Simulation summary

When GePd2Sc (Cmcm, orthorhombic) is calculated with DFT (r2SCAN), the worst-axis resistivity scaling figure of merit ρ0 × λ is 35.0 ×10⁻¹⁶ Ω m².